Calculated properties

* monoclinic ZrO$_{2}$ (space group P2$_{1}$/c, no. 14), H–H complex (H$_\text{i}$–H$_\text{i}$), charge +1, spin 1/2, about C1 symmetry, nucleus: Zr with 7 O at 2.05 to 2.29 Å, 3.32 Å from the atom with the most spin: r2SCAN on HSE06 geometries (remark: hardly checked against measurements for such a metal; this charge is never the stable one; much of the isotropic part may be the PAW potential's error; the isotropic part is numerically unsure by about 3 MHz; the orbital term is left out, and may be large; the isotropic part lacks core polarization; in a test radical the isotropic part was over 25% off the all-electron value) ⁹¹Zr Fermi contact term A$_{iso}$ 8.97 MHz
* ordered Hf$_{0.5}$Zr$_{0.5}$O$_{2}$ (space group Pc, no. 7), oxygen–zirconium divacancy (VO–VZr), polar orthorhombic phase, Hf and Zr in alternate (001) planes, charge -1, spin 1/2, on the O site with 1 Hf and 2 Zr at a mean 2.11 Å, about C1 symmetry, nucleus: Zr with 7 O at 2.07 to 2.27 Å, 3.79 Å from the atom with the most spin: HSE06 hybrid DFT (remark: this charge is never the stable one; the isotropic part is numerically unsure by about 3 MHz; the isotropic part lacks core polarization) ⁹¹Zr Fermi contact term A$_{iso}$ 3.13 MHz